DFT results

- Sr2Ru3O10 (space group P-1): r2SCAN shifted to the HSE06 gap refractive index at 589 nm at 9° to the c axis 3.29, index of refraction at 36° to the b-axis for a wavelength of 589 nm 3.38, refractive index at 589 nm in a direction 34° from the a axis 3.62
- KLiAl$_2$Cl$_8$ (space group R$\bar{3}$, rhombohedral): r2SCAN+rVV10 shifted to the HSE06 gap ordinary refractive index at 589 nm 1.69, refractive index along the c axis at 589 nm 1.68
- KNaSnF$_6$ (space group P312, trigonal): r2SCAN shifted to the HSE06 gap ordinary refractive index at 589 nm 1.36, refractive index along the c axis at 589 nm 1.35
- C$_{12}$H$_{14}$N$_2$ (space group P2$_1$, monoclinic): r2SCAN+rVV10 shifted to the HSE06 gap refractive index n along [010] at λ = 589 nm 1.73, index of refraction at 589 nm almost perpendicular to the ab-plane 1.75, refractive index at 589 nm in a direction 4° from the a axis 1.81